First-principles data

[RPBE//rev-vdW-DF2] *CH₂CHCH(CH₂)O → *CH₂CHCHCH₂ + *O over Mo(110) (remark: not checked against measurements): reaction energy (each species adsorbed separately) = -1.93 eV
[r2SCAN+rVV10] clean (100)-oriented TiN surface, reaction HfCl4 → HfCl3* + Cl* at a full inhibitor layer of acetylacetone (enol) (bound by Hacac → C5H7O2* + ½ H2; 3.4 per nm²), less one molecule per cell,, surface cell area 1.78 nm² (remark: not checked against measurements): reaction energy (from the separated reactants to the adsorbed products) = -3.05 eV
[RPBE//rev-vdW-DF2] *CH₂CC → *CHCC + *H over Ru(101̄1) (remark: not checked against measurements): reaction energy (each species adsorbed separately) = -0.10 eV
[r2SCAN+rVV10//rev-vdW-DF2] the reaction RhCl2* → RhCl* + Cl* on Rh(111) precovered with 9.9 O per nm², 1.01 nm² cell (remark: this method puts whole depositions too far uphill; the layer rearranges into a higher form than its reference, and a lower one may exist; the search may have missed a lower arrangement of the layer; the slab's lower magnetic state isn't used): reaction energy (each species adsorbed separately) = 0.64 eV
[optB88-vdW//rev-vdW-DF2] surface reaction SiH₂N(C(CH₃)(NCH(CH₃)₂))(CH(CH₃)₂)(ads) → SiHN(C(CH₃)(NCH(CH₃)₂))(CH(CH₃)₂)(ads) + H(ads) on CoSi₂(111) (Si termination) (remark: not checked against measurements): reaction energy (each species adsorbed separately) = -0.01 eV
[r2SCAN+rVV10] borophosphosilicate glass with three B and two P to 14 Si (modelled as Si28B6P4O75), reaction P-O + H2O → P-OH + H-O of one molecule with one P-O bond, lowest found in a search over such bonds (remark: this method missed its lab check on reaction energies; the glass is a bond-switching model): reaction energy (from the free gas and the empty glass, negative if favourable) = -0.76 eV
[optB88-vdW//r2SCAN+rVV10] SiOCH model surface of methylated a-SiO₂ (2.8 Si-CH₃/nm², 1.4 OH/nm²), reaction O-H* + MoO2Br2 → O-MoO2Br* + HBr, surface cell area 1.45 nm² (remark: not checked against measurements; one patch of a glass that a learned potential made; the slab may have a lower form): reaction energy (from the separated reactants to the adsorbed products) = -0.48 eV, reaction energy (from the separated reactants to the separated products) = -0.10 eV, desorption energy of the gaseous product = 0.37 eV
[HSE06-D3(BJ)//r2SCAN+rVV10] a-HfO₂ (6.7 OH/nm²), reaction OH* + BuCCH → C6H9* + H2O (BuCCH = 1-hexyne), surface cell area 1.19 nm² (remark: not checked against measurements; one patch of a glass that a learned potential made): reaction energy (from the separated reactants to the adsorbed products) = -0.44 eV, reaction energy (from the separated reactants to the separated products) = 0.39 eV, desorption energy of the gaseous product = 0.83 eV